First-principles data

r²SCAN gives IrBiO<sub>4</sub> (space group #15) a mean Bader basin volume (Bi) of 17.5 Å³, a mean Bader basin volume (Ir) of 11.3 Å³ and a mean Bader basin volume (O) of 11.3 Å³.
r2SCAN+rVV10 gives RbIBr (space group #139) a mean electron mass of 0.83 m_e.
r²SCAN predicts that In<sub>9</sub>Ag<sub>4</sub>Y<sub>11</sub> (space group #65) has a states at the Fermi level per eV per atom of its element (Y 4d) of 0.87, a states at the Fermi level per eV per atom of its element (Ag 4d) of 0.062, a states at the Fermi level per eV per atom of its element (In 5s) of 0.031 and a states at the Fermi level per eV per atom of its element (In 5p) of 0.31.
r²SCAN gives Sc4GeSbTe2 (space group P2/m) a states at Fermi level with spin-orbit coupling of 0.32 per eV per atom.
r2SCAN+rVV10 gives Ti<sub>3</sub>Ba<sub>2</sub>Se<sub>8</sub> (space group #12) an energy of formation of -1.6 eV/atom.
r²SCAN predicts that Al<sub>3</sub>Ni<sub>12</sub>Mo (space group #123) has a magnetisation of 0.077 T and a spin polarisation at Fermi level of -47 %.
r²SCAN gives CsLaSe<sub>2</sub>O<sub>6</sub> (space group #15) a volume of 19 Å³/atom.
r²SCAN predicts that Ga<sub>4</sub>PdRh<sub>3</sub>Sr<sub>2</sub> (space group #115) has an electrons per atom (filled shells, Ga 4p) of 2.1 and a band centre from the Fermi level (filled shells, Ga 4p) of -2.90 eV.
r2SCAN+rVV10 gives AlBa<sub>3</sub>Sb<sub>3</sub> (space group #64) a mean Bader charge (Ba) of 1.32 e, a mean Bader charge (Al) of 1.54 e and a mean Bader charge (Sb) of -1.83 e.
r²SCAN gives perovskite YbRbF<sub>3</sub> a calculated band gap with spin-orbit coupling of 0.00 eV.
r²SCAN predicts that SnPt<sub>2</sub>Y (space group #11) has a states at the Fermi level of 0.36 per eV per atom.
r²SCAN gives Ti<sub>2</sub>ZrSe<sub>4</sub> (space group #12) a resistivity times mean free path along worst axis of 122 ×10⁻¹⁶ Ω m² and a spin polarisation of current of 46 %.
r²SCAN gives Au<sub>2</sub>Ag<sub>3</sub>Pd<sub>4</sub> (space group #12) a nearest neighbours (Pd–Ag) of 2.79 Å, a nearest neighbours (Pd–Pd) of 2.79 Å and a nearest neighbours (Pd–Au) of 2.81 Å.
r²SCAN gives VCu<sub>2</sub>LiSe<sub>4</sub> (space group #111) a distance to the next valence band of 0.38 eV.
r2SCAN+U predicts that Pu<sub>2</sub>Li<sub>6</sub>O<sub>7</sub> (space group #2) has an electrons per atom (filled shells, Pu 6d) of 1.5, a band centre from the valence band top (filled shells, Pu 6d) of -3.43 eV, an electrons per atom (filled shells, Pu 5f) of 4.8, a band centre from the valence band top (filled shells, Pu 5f) of -1.12 eV, an electrons per atom (filled shells, O 2p) of 5.0 and a band centre from the valence band top (filled shells, O 2p) of -2.60 eV.
r²SCAN gives URu2Zn20 (space group Fd-3m) a net moment of 0.1 μB/atom.
r²SCAN gives SnIn<sub>2</sub>Ag<sub>9</sub> (space group #123) an elastic constant (C11) of 106 GPa, an elastic constant (C12) of 83.1 GPa, an elastic constant (C13) of 82.4 GPa, an elastic constant (C33) of 107 GPa, an elastic constant (C44) of 35.5 GPa and an elastic constant (C66) of 38.2 GPa.
r²SCAN gives Ni<sub>2</sub>CoFe<sub>3</sub> (space group #65) a field gradient Vzz (Co) of -0.15 ×10²¹ V/m², a field gradient's asymmetry (Co) of 0.96, a quadrupole coupling size (Co) of 1.54 MHz and a highest NQR line (Co) of 0.298 MHz.
r²SCAN gives Sc<sub>2</sub>La<sub>2</sub>Ge<sub>2</sub>C (space group #139) a wavelength (dip in reflectance) of 410 nm and a reflectance (dip in reflectance) of 37 %.
r2SCAN+SOC predicts that CeMg2TiN4 (space group Pmn21) has a valence spin splitting of 0.00 meV and a conduction spin splitting of 2 meV.
r²SCAN predicts that BaCaAu2 (space group P4/mmm) has a mean Bader basin volume (Ba) of 27.2 Å³, a mean Bader basin volume (Ca) of 13.9 Å³ and a mean Bader basin volume (Au) of 34.2 Å³.
r²SCAN predicts that Au6Sn2Si (space group P21/c) has a mean Bader charge (Au) of -0.44 e, a mean Bader charge (Sn) of 0.78 e and a mean Bader charge (Si) of 1.09 e.
HSE06 predicts that RhNiLa<sub>2</sub>O<sub>6</sub> (space group #12) has a sizes of the largest moments within atomic spheres (Ni) of 1.69 μB, a sizes of the largest moments within atomic spheres (Rh) of 0.64 μB and a sizes of the largest moments within atomic spheres (O) of 0.10 μB.
r²SCAN gives the 119Sn Mössbauer spectrum of Mg2AgSn (space group P4/mmm) an isomer shift against CaSnO3 or SnO2 (Sn) of 2.10 mm/s, a quadrupole splitting (Sn) of 0.80 mm/s, a field gradient Vzz (Sn) of -9.67 ×10²¹ V/m² and a field gradient's asymmetry (Sn) of 0.00.